Calculated properties

1. interstitial Mn inside the layer in free-standing monolayer 2H-WSe2: r²SCAN+rVV10 (remark: the same atoms are lower as another defect; such values missed their lab check) transition level above valence band (+1/0) 0.49 eV, transition level below conduction band (+1/0) 1.22 eV, transition level relative to the vacuum level (+1/0) -4.86 eV, transition level above valence band (0/-1) 1.62 eV, transition level below conduction band (0/-1) 0.09 eV, transition level relative to the vacuum level (0/-1) -3.73 eV
2. monoclinic hafnium oxide, V_O-V_O associate, lowest formation energy configuration for each q: DD-r²SCAN (remark: its two charges lie on unlike sites or axes; not checked against measurements) transition level above valence band (0/-1) 5.38 eV, pressure coefficient of the transition level's height above the valence band (0/-1) 6 meV/GPa, pressure coefficient of the transition level's depth below the conduction band (0/-1) 2 meV/GPa
3. 3C-SiC [F-43m], O on C's site next to a vacancy of C, in its lowest form at each charge: DD-r²SCAN (remark: not checked against measurements) transition level above valence band (+1/0) 1.96 eV, pressure coefficient of the transition level's height above the valence band (+1/0) 6 meV/GPa, pressure coefficient of the transition level's depth below the conduction band (+1/0) -8 meV/GPa
4. rhombohedral molybdenum disulfide, Cl_i center: r²SCAN+rVV10 with HSE06 band edges (remark: a lower state may be missing) transition level above valence band (+1/-1) 0.73 eV, transition level below conduction band (+1/-1) 0.70 eV
5. single Al adatom on a freestanding 1T-HfSe2 monolayer: dielectric-dependent range-separated hybrid r²SCAN (remark: such values missed their lab check) transition level above valence band (+2/+1) 0.55 eV, transition level below conduction band (+2/+1) 1.50 eV, transition level relative to the vacuum level (+2/+1) -5.94 eV
6. rhombohedral yttrium oxyfluoride, P_Y center: DD-RSH-CAM (remark: the host's gap may be too wide) transition level above valence band (+2/0) 5.54 eV, transition level below conduction band (+2/0) 2.99 eV
7. cristobalite-like GeSe2 [I-42d], B on Ge's site: r²SCAN+rVV10 with HSE06 band edges + a polaron self-interaction correction (remark: a charge may not be stable; this method missed its lab check) transition level above valence band (0/-1) 0.59 eV, transition level below conduction band (0/-1) 1.79 eV
8. Te on Se's site in free-standing monolayer 1T-ZrSe2: r²SCAN+rVV10 (remark: the carrier is lower when delocalised; such values missed their lab check) transition level above valence band (+2/0) -0.43 eV, transition level below conduction band (+2/0) 1.27 eV, transition level relative to the vacuum level (+2/0) -6.41 eV
9. 2H-WS2 [P63/mmc], Ce on W's site: DD-RSH-CAM (remark: not converged with the cell's size; less sure for a partly filled d or f shell; a lower state may be missing; not checked against measurements) transition level above valence band (0/-1) 0.25 eV, transition level below conduction band (0/-1) 1.37 eV
10. BN (boron nitride) [F-43m], Co_i center: DD-RSH-CAM (remark: a lower state may be missing; less sure for a partly filled d or f shell; this method missed its lab check) transition level above valence band (+2/+1) 1.19 eV, transition level below conduction band (+2/+1) 5.36 eV, transition level above valence band (+1/0) 4.88 eV, transition level below conduction band (+1/0) 1.66 eV, transition level above valence band (0/-1) 5.62 eV, transition level below conduction band (0/-1) 0.92 eV
11. 1T-HfS2 [P-3m1], interstitial As: DD-RSH-CAM (remark: a lower state may be missing; this method missed its lab check) transition level above valence band (+1/-1) 1.66 eV, transition level below conduction band (+1/-1) 0.39 eV
12. 2H-MoTe2 [P63/mmc], Sn on Te's site: r²SCAN+rVV10 with HSE06 band edges transition level above valence band (0/-1) 0.64 eV, transition level below conduction band (0/-1) 0.55 eV
13. α-silicon nitride, Br_N center, substitutional on Wyckoff letter c (multiplicity 6), silicon coordination number 3, mean neighbour distance 1.73 Å: DD-RSH-CAM (remark: a charge may not be stable) transition level above valence band (0/-1) 4.42 eV, transition level below conduction band (0/-1) 2.83 eV, transition level above valence band (-1/-2) 4.52 eV, transition level below conduction band (-1/-2) 2.73 eV
14. GeSi3 [P-4m2], Nb_Ge center, alloy with ordered site occupancies: DD-RSH-CAM (remark: less sure for a partly filled d or f shell; this method missed its lab check) transition level above valence band (+1/0) 0.27 eV, transition level below conduction band (+1/0) 0.63 eV, transition level above valence band (0/-1) 0.52 eV, transition level below conduction band (0/-1) 0.38 eV
15. GaN (gallium nitride), Cd_Ga center, lowest formation energy configuration for each q: DFT-HSE06 (remark: not checked against measurements) transition level above valence band (0/-1) 0.52 eV, pressure coefficient of the transition level's height above the valence band (0/-1) 0 meV/GPa, pressure coefficient of the transition level's depth below the conduction band (0/-1) 39 meV/GPa; vs observed: GaN (P63mc): defect level above the valence band 550 meV, or 0.55 eV (for Cd, acceptor on Ga site, low concentration)
16. t-zirconia, Cu_i center: DD-RSH-CAM (remark: a lower state may be missing; less sure for a partly filled d or f shell; this method missed its lab check) transition level above valence band (+3/+2) 1.53 eV, transition level below conduction band (+3/+2) 5.14 eV, transition level above valence band (+2/+1) 3.71 eV, transition level below conduction band (+2/+1) 2.96 eV, transition level above valence band (+1/-1) 5.86 eV, transition level below conduction band (+1/-1) 0.81 eV
17. nitrogen substituting for oxygen in amorphous indium gallium zinc oxide (In:Ga:Zn = 2:1:2), O site with d(O–Zn) = 1.98 Å and d(O–In) = 2.08, 2.09 Å in the defect-free cell: DFT-HSE06 (remark: a learned potential made the glass; not checked against measurements, and a related check on crystals missed; one site in one model) transition level above valence band (+1/-1) 1.52 eV
18. Al7ScN8 [Cm], As_Sc center, alloy with ordered site occupancies: DD-RSH-CAM transition level above valence band (+2/0) 4.16 eV, transition level below conduction band (+2/0) 1.86 eV, transition level above valence band (0/-2) 5.34 eV, transition level below conduction band (0/-2) 0.68 eV
19. wurtzite ZnO [P63mc], Pd on Zn's site, net spin 3 μB at charge +1 and 2 μB at charge 0: DFT-r2SCAN (remark: this method missed its lab check) transition level above valence band (+1/0) 0.51 eV, transition level below conduction band (+1/0) 0.75 eV
20. CaF2 [Fm-3m], vanadium (V, which isn't a vacancy) on Ca's site: DFT-HSE06 (remark: less sure for a partly filled d or f shell; the carriers may be the host's own; a charge may not be stable; the host's gap may be too narrow; this method missed its lab check) transition level above valence band (+3/+2) 1.17 eV, transition level below conduction band (+3/+2) 8.27 eV
21. quartz (silica) [P3221], Fe_Si center, lowest formation energy configuration for each q: DFT-HSE06 (remark: not checked against measurements) transition level above valence band (+1/0) 0.45 eV, pressure coefficient of the transition level's height above the valence band (+1/0) 72 meV/GPa, pressure coefficient of the transition level's depth below the conduction band (+1/0) 33 meV/GPa
22. HfSiO4 (hafnium silicate) [I41/amd], V_Si center, lowest formation energy configuration for each q: DFT-HSE06 (remark: the same atoms are lower as another defect; not checked against measurements) transition level above valence band (0/-1) 2.30 eV, pressure coefficient of the transition level's height above the valence band (0/-1) -1 meV/GPa, pressure coefficient of the transition level's depth below the conduction band (0/-1) 25 meV/GPa
23. extra In atom in low-density amorphous SiO2, averaged over cells with only the lowest-energy site of each counted: DD-PBE0 on r²SCAN geometries (remark: not checked against measurements; the glass is a bond-switching model) transition level above valence band (+2/+1) 2.47 eV, transition level above valence band (+1/0) 7.92 eV
24. wurtzite BeO [P63mc], interstitial Ni: r²SCAN with HSE06 band edges (remark: a lower state may be missing; less sure for a partly filled d or f shell; a charge may not be stable; the host's gap may be too narrow) transition level above valence band (0/-1) 8.25 eV, transition level below conduction band (0/-1) 1.32 eV, transition level above valence band (-1/-2) 8.38 eV, transition level below conduction band (-1/-2) 1.19 eV